Simulation summary

1T-platinum disulphide (space group P-3m1, no. 164), -1.5% biaxial strain in the (10-10) plane; SCAN+rVV10; strain energy 3.988 meV/atom; direction-averaged in-plane stress σ_ip (positive for tension) -1.666 GPa
Zr2As (space group I4/mmm), -2% uniaxial strain along [001]; hybrid DFT (HSE06); calculated electronic band gap 0.00 eV
monoclinic Mg5ZnS2Te4 (space group Cm, no. 8); DFT (PBEsol); m_e* 0.19 m₀
orthorhombic Hg4SSe2Te (space group Pmm2, no. 25), on the lattice of Cd4SSe2Te; HISS; calculated electronic band gap 0.17 eV
monoclinic SbNO (space group Cc, no. 9), +1% biaxial strain in the (001) plane; hybrid DFT (HSE06); softest optical mode frequency at q = 0 (negative if unstable) 123.6 cm⁻¹
TaIrRhIn (space group I-4m2); DFT (PBEsol); DOS within ~0.2 eV of E_F 0.407 states/eV per atom; average Fermi velocity 2.975 10⁵ m/s; Hill shear modulus 92.25 GPa; isotropic Young's modulus in the Voigt–Reuss–Hill (VRH) scheme 245.6 GPa; elastic tensor component C11 308.2 GPa; elastic tensor component C12 206.9 GPa
In3Al4P7 (space group R3m); hybrid DFT (HSE06); formation energy per atom -0.54 eV per atom
cubic Cs4K3RbTe4 (space group P-43m, no. 215); DFT (r2SCAN); D_calc 3.170 g cm⁻³; mean NN distance 3.744 Å; a-axis length 8.671 Å; average distance between Rb and its 4 nearest neighbours 3.788 Å; average distance between K and its 4 nearest neighbours 3.744 Å
BaNiRhGe2 (space group I-4m2); DFT (PBEsol); room-temperature resistivity 42.7 μΩ cm
tetragonal Rb2Te (dirubidium telluride) (space group P4/nmm, no. 129); DFT (PBEsol); average volume per atom 45.7 Å³/atom
hexagonal Sc2SbSe (space group P-6m2, no. 187); optPBE-vdW; average volume per atom 23.8 Å³/atom
hexagonal ScCd2 (space group P6/mmm, no. 191); BEEF-vdW; Debye temperature Θ_D from the average sound velocity 253.1 K